intermetallic Ta₄VW₂Sn₂ (space group I4/mmm) was studied in DFT (r2SCAN), where its V/N equals 18 A^3/atom.